r2SCAN+D4 gives CuAuH2S2 (P2/c) a ΔEf of -0.12 eV/atom.
r2SCAN+rVV10 with independent particles and r2SCAN+rVV10's gap, at long wavelengths gives Sn2SeI2 (R-3m) an independent-particle birefringence Δn in the long-wavelength limit of 0.172 and a static refractive index in the independent-particle approximation of 3.46.
LDA gives YMgGa (P4/nmm) a magnetic moment of 0.00 μ_B/atom.
r2SCAN gives NaYPdSn (F-43m) a magnetic moment of 0.00 μ_B/atom.
PET-OMAD, Reuss's bound at 300 K (on a structure that the potential relaxed and DFT didn't) gives MnP-type NiGe a MLFF Reuss bound on the bulk modulus at T = 300 K of 162 GPa.
HSE06 gives BaSrSnO4 (I4mm) a volume per atom of 15.6 A^3/atom.
r2SCAN gives Li8SnO6 (R-3) a ΔEf of -2.03 eV/atom.
r2SCAN+rVV10 predicts that SrSbF (P4/nmm) has a magnetic moment of 0.00 μ_B/atom.
linear response in r2SCAN predicts that MgRhTe (F-43m) has an electron-phonon coupling strength of 0.46.
r2SCAN gives MgNbB4 (P6/mmm) a computed energy band gap of 0.00 eV.
Boltzmann equation in PET-MAD (on a structure that the potential relaxed and DFT didn't) predicts that elpasolite K2LiScF6 (Fm-3m) (temperature: 300) has an average κL at 300 K (MLIP, BTE) of 1.80 W/m-K, a phonon thermal conductivity in the direction of highest conductivity at 300 K from Boltzmann transport calculations with an ML potential of 1.80 W/m-K, a lattice thermal conductivity along the least conductive direction at 300 K (BTE, machine-learned potential) of 1.80 W/m-K, a lattice thermal conductivity anisotropy ratio κ_max/κ_min at 300 K (BTE, machine-learned potential) of 1.00, a κL,avg (300 K, isotopically pure, BTE, MLIP) of 1.80 W/m-K and an average phonon linewidth as a percentage of frequency at 300 K from a BTE calculation with a machine learning potential (MLP) of 7.9 %.
PET-OMat gives DyTaN2 (P63/mmc) a (∂P/∂T)_V at 300 K (MLIP) of 4.25 MPa/K.
r2SCAN+rVV10 gives CuIn3I4 (I-43m) a frequency of the lowest-lying optical mode of -5 1/cm and a highest zone-centre vibrational frequency including the LO shift of 115 1/cm.
r2SCAN, from the optical spectrum predicts that NaPdCd2 (Fm-3m) has an intraband plasma frequency of 7.52 eV.
r2SCAN gives MgBeSi2C3 (P63/mmc) (gap: HSE06, wavelength: 589, thickness: 500) a computed EP at the smallest direct gap of 3.65 eV.
r2SCAN gives CoBeAl (I4mm) a volume per atom of 10.4 A^3/atom.